First-principles data

We ran r2SCAN on Cu at the Σ5 (310)[001] symmetric tilt grain boundary in bcc Mo (substituting on the most open Mo site, one solute atom per 0.78 nm²) (remark: this method missed its lab check) and found that its segregation energy from a substitutional site in bulk Mo (negative if bound) is -0.26 eV.